SevenNet-l3i5 (machine-learned potential) run on K2Na2OI2 (I4/mmm, tetragonal) finished: bulk elastic modulus = 17 GPa
RPBE run on HfTi2N3 (C2/c, monoclinic) finished: volume per atom = 11 Å³/atom
PBEsol run on LiIO3 (P63), +2% uniaxial strain along [0001] (remark: without LO-TO splitting) finished: top zone-centre optical mode = 778 cm-1; vs measured: unstrained LiIO3 (P63): highest zone-centre phonon = 848 cm⁻¹ (single crystal, E1 polar mode, Raman)
PBE run on Ti2MnOs (Fm-3m), at 6 GPa finished: volume per atom = 14 Å³/atom
HSE06 run on Zr2VWTe8, two-dimensional (2D) nanosheet (remark: not the ground state; doubtful) finished: highest spin magnetic moment among all atomic sites = 1.841 Bohr magnetons
optB88-vdW run on Fe7Ru (P-6m2, hexagonal), under 16 GPa finished: volume per atom = 10 Å³/atom
HSE06@PBE run on W2SeTe3 (P3m1, trigonal) finished: theoretical band gap = 1.2 eV
MACE-MPA-0 (machine-learned potential) run on Sn2HfTiO6 (Amm2) finished: lowest q = 0 optical phonon frequency ν_opt (minus sign if imaginary) = -71.62 cm-1